Simulation summary

* Ta₃W₅Mo₄ (C2/m), (221) slab: DFT-PBEsol surface energy 3.31 J/m²
* La₇Bi₃O₆S₉ (Cm): rev-vdW-DF2 calculated band gap 2.21 eV
* Mg8(IO3)(SO4)7F (Cm): r²SCAN0 calculated band gap 8.07 eV
* Th2Hf3 (Pbcm), (100) surface: DFT-r2SCAN surface energy 1.13 J/m²
* BaLa₂O₄ (P6₃mc), (11-20) slab: r²SCAN+rVV10 surface energy 1.02 J/m²
* NaCaZnSiC₆ (P3m1): DFT-r2SCAN bulk modulus 94 GPa
* IrTe (P-3m1): r²SCAN+D4 magnetic moment 0.00 μB per atom
* Cd₃S₂Cl₂ (I2₁3): r²SCAN+rVV10 density 4.72 g/cm³, energy above competing phases 74 meV/atom, cohesive energy 2.79 eV/atom